Ti2Si [P-62m, no. 189] was studied in PBEsol+DMFT, where its largest lasting moment of a d shell in the paramagnet equals 0.121 μB, its largest instantaneous moment of a d shell equals 1.647 μB and its mass enhancement of the quasiparticles equals 1.189.